First-principles data

WNaKO2F4 (space group P4/nmm) was studied in r²SCAN, where its magnitude of the Na quadrupole coupling constant equals 3.69 MHz, its highest ν_NQR(Na) equals 1.85 MHz, its electric field gradient Vzz at W equals -109 ×10²¹ V/m², its (Vxx − Vyy)/Vzz at the W site equals 0.00, its electric field gradient Vzz at F equals -8.51 ×10²¹ V/m² and its (Vxx − Vyy)/Vzz at the F site equals 0.91. GaSr4As4 (space group P4_2/nmc) was studied in r2SCAN+rVV10, where its magnitude of the Ga quadrupole coupling constant equals 3.33 MHz, its highest ν_NQR(Ga) equals 1.66 MHz, its electric field gradient Vzz at As equals 13.3 ×10²¹ V/m², its (Vxx − Vyy)/Vzz at the As site equals 0.21, its magnitude of the As quadrupole coupling constant equals 99.7 MHz and its highest ν_NQR(As) equals 50.2 MHz. Ga2Ru4CrSc (space group P4/mmm) was studied in r²SCAN, where its magnitude of the Cr quadrupole coupling constant equals 0.321 MHz, its highest ν_NQR(Cr) equals 0.160 MHz, its electric field gradient Vzz at Ru equals -2.12 ×10²¹ V/m², its (Vxx − Vyy)/Vzz at the Ru site equals 0.88, its magnitude of the Ru quadrupole coupling constant equals 23.5 MHz and its highest ν_NQR(Ru) equals 6.35 MHz. Within r2SCAN+rVV10, RhMnCs2S4 (space group C2/c) is found to have a magnitude of the Mn quadrupole coupling constant of 20.8 MHz, a highest ν_NQR(Mn) of 6.11 MHz, an electric field gradient Vzz at Rh of -12.9 ×10²¹ V/m² and a (Vxx − Vyy)/Vzz at the Rh site of 0.37. Within r2SCAN+U+rVV10, RhNiCsBr6 (space group P312) is found to have a magnitude of the Ni quadrupole coupling constant of 1.95 MHz, a highest ν_NQR(Ni) of 0.977 MHz, an electric field gradient Vzz at Rh of 1.12 ×10²¹ V/m², a (Vxx − Vyy)/Vzz at the Rh site of 0.00, an electric field gradient Vzz at Br of 32.7 ×10²¹ V/m² and a (Vxx − Vyy)/Vzz at the Br site of 0.92. Sc2SrTe4 (space group Cmcm) was studied in r2SCAN+rVV10, where its magnitude of the Sc quadrupole coupling constant equals 11.7 MHz and its highest ν_NQR(Sc) equals 2.49 MHz. Within r2SCAN+U, BaCu(CO3)F2 (space group P63/m) is found to have a magnitude of the Cu quadrupole coupling constant of 137 MHz, a highest ν_NQR(Cu) of 68.4 MHz, an electric field gradient Vzz at C of 3.06 ×10²¹ V/m², a (Vxx − Vyy)/Vzz at the C site of 0.00, an electric field gradient Vzz at O of 11.6 ×10²¹ V/m² and a (Vxx − Vyy)/Vzz at the O site of 0.59. Ni2MnSe6 (space group C2/m) was studied in r2SCAN+rVV10, where its magnitude of the Mn quadrupole coupling constant equals 7.62 MHz and its highest ν_NQR(Mn) equals 2.20 MHz. Bi3InAu4Ba2 (space group P-4m2) was studied in r2SCAN+rVV10, where its magnitude of the In quadrupole coupling constant equals 142 MHz and its highest ν_NQR(In) equals 23.6 MHz. Within r²SCAN, Ir2MnLa2 (space group Immm) is found to have a magnitude of the Mn quadrupole coupling constant of 72.2 MHz and a highest ν_NQR(Mn) of 20.2 MHz. Within r2SCAN+U+rVV10, Fe2CaRbI8 (space group P1) is found to have a magnitude of the Ca quadrupole coupling constant of 0.205 MHz and a highest ν_NQR(Ca) of 0.042 MHz. Within r2SCAN+U, MgV2P2O10H2 (space group P-1) is found to have a magnitude of the H quadrupole coupling constant of 0.260 MHz, a highest ν_NQR(H) of 0.199 MHz, an electric field gradient Vzz at P of -2.25 ×10²¹ V/m² and a (Vxx − Vyy)/Vzz at the P site of 0.42. Within r2SCAN+rVV10, Al2HgSrBr8 (space group R-3) is found to have a magnitude of the Al quadrupole coupling constant of 6.74 MHz and a highest ν_NQR(Al) of 2.02 MHz. Within r2SCAN+U, Lu2CoS2O14Te2 (space group P-1) is found to have a magnitude of the Co quadrupole coupling constant of 107 MHz, a highest ν_NQR(Co) of 22.5 MHz, an electric field gradient Vzz at Te of -49.1 ×10²¹ V/m², a (Vxx − Vyy)/Vzz at the Te site of 0.16, an electric field gradient Vzz at S of 0.72 ×10²¹ V/m² and a (Vxx − Vyy)/Vzz at the S site of 0.94. Within r²SCAN, Al2Eu2SrGe4 (space group C2/m) is found to have a magnitude of the Eu quadrupole coupling constant of 122 MHz, a highest ν_NQR(Eu) of 34.6 MHz, an electric field gradient Vzz at Al of 1.57 ×10²¹ V/m², a (Vxx − Vyy)/Vzz at the Al site of 0.60, a magnitude of the Al quadrupole coupling constant of 5.56 MHz and a highest ν_NQR(Al) of 1.57 MHz. Within r²SCAN, FeZrScSi2 (space group C2/m) is found to have a magnitude of the Zr quadrupole coupling constant of 10.1 MHz, a highest ν_NQR(Zr) of 2.79 MHz, an electric field gradient Vzz at Fe of 2.83 ×10²¹ V/m² and a (Vxx − Vyy)/Vzz at the Fe site of 0.44. C6H24Ba2N2NiO24 (space group P-1) was studied in r2SCAN+U+rVV10, where its magnitude of the Ni quadrupole coupling constant equals 10.5 MHz, its highest ν_NQR(Ni) equals 5.55 MHz, its electric field gradient Vzz at N equals -0.39 ×10²¹ V/m², its (Vxx − Vyy)/Vzz at the N site equals 0.69, its magnitude of the N quadrupole coupling constant equals 0.195 MHz and its highest ν_NQR(N) equals 0.180 MHz. GaCoCu2O4 (space group P-3m1) was studied in r2SCAN+U, where its magnitude of the Co quadrupole coupling constant equals 5.52 MHz, its highest ν_NQR(Co) equals 1.18 MHz, its electric field gradient Vzz at Ga equals 2.01 ×10²¹ V/m², its (Vxx − Vyy)/Vzz at the Ga site equals 0.00, its magnitude of the Ga quadrupole coupling constant equals 8.32 MHz and its highest ν_NQR(Ga) equals 4.16 MHz. IrCuBaO5 (space group C2/c) was studied in r2SCAN+U, where its magnitude of the Cu quadrupole coupling constant equals 88.8 MHz and its highest ν_NQR(Cu) equals 44.4 MHz. YbMg2Bi2 (space group P-3m1) was studied in r2SCAN+rVV10, where its magnitude of the Bi quadrupole coupling constant equals 51.0 MHz and its highest ν_NQR(Bi) equals 8.50 MHz. Within r²SCAN, ordered Ba0.5Sr0.5ClF (space group P4mm) is found to have a magnitude of the Sr quadrupole coupling constant of 14.0 MHz, a highest ν_NQR(Sr) of 2.33 MHz, an electric field gradient Vzz at F of -1.18 ×10²¹ V/m² and a (Vxx − Vyy)/Vzz at the F site of 0.79. Within r²SCAN, CaNb2O6 (space group C2/m) is found to have a magnitude of the Nb quadrupole coupling constant of 32.6 MHz and a highest ν_NQR(Nb) of 5.21 MHz. Within r²SCAN, ScK2Si4O10F (space group I4/m) is found to have a magnitude of the Sc quadrupole coupling constant of 15.0 MHz, a highest ν_NQR(Sc) of 3.21 MHz, an electric field gradient Vzz at Si of -3.35 ×10²¹ V/m² and a (Vxx − Vyy)/Vzz at the Si site of 0.17. ZrGeAs (space group Pnma) was studied in r²SCAN, where its magnitude of the Ge quadrupole coupling constant equals 85.4 MHz, its highest ν_NQR(Ge) equals 14.2 MHz, its electric field gradient Vzz at As equals 10.4 ×10²¹ V/m², its (Vxx − Vyy)/Vzz at the As site equals 0.88, its magnitude of the As quadrupole coupling constant equals 78.0 MHz and its highest ν_NQR(As) equals 43.7 MHz.